First-principles data

(11-20)-oriented GaAlAsSb surface in P3m1, no. 156, 8.3 Å thick by PBEsol → surface formation energy 0.54 J m-2
In2Al2AsSb3 in Pmm2, no. 25, magnesium incorporated on the indium sublattice (next to 2 As and 2 Sb), 1-in-8 replacement by MACE-MPA-0+D3(BJ) (machine-learned potential) → substitutional energy -0.39 eV